DFT (r2SCAN) gives a substitutional B impurity at the Al site in gamma AlTi (12.5% B doping) an average DOS within approximately ±0.4 eV of the Fermi level of 0.730 states/eV per atom.
DFT-PBE predicts that a (001)-oriented surface of orthorhombic MgLiN (film thickness 12.5 Å) (remark: doubtful: it includes the strain energy of another functional's geometry) has an E_surf of 1.8 J/m².
rSCAN predicts that a 2D sheet of GeBiSbSe4 (#160) (thickness 1 layer) (remark: doubtful: it includes the strain energy of another functional's geometry) has an E_form of -0.3 eV atom⁻¹.
DFT-PBEsol predicts that the (11-20) surface of BaZrPI (R3m) (6.1 Å film) has an average DOS within approximately ±0.2 eV of the Fermi level of 0.693 states/eV per atom.
hybrid DFT (HSE06) gives Na3KTe2O6 (#147) (remark: doubtful: it includes the strain energy of another functional's geometry) a ΔE_mix vs. P-3 K2TeO3 and P-3 Na2TeO3 of 23.62 meV atom⁻¹.
PET-MAD-S 1.6 (machine-learned potential) gives Zn4CdMg3Se8 (#156) an elastic tensor component C44 of 17.45 GPa, a Γ-point frequency of the computational cell's topmost phonon branch of 319.2 cm-1 and a ΔE_mix vs. P3m1 CdZnSe2 and P3m1 MgZnSe2 of -0.045 meV atom⁻¹.
HSE06@PBE predicts that a 2D sheet of PtSnS2Se2 (#6) (2-layer) (remark: doubtful) has an E_vac − E_CBM of 4.3 eV.
DFT-PBE gives a neutral Ag vacancy in alpha′-Ag3In (Pm-3m) (32-atom cell, Ag-rich) a defect formation enthalpy ΔH_f of 0.5 eV.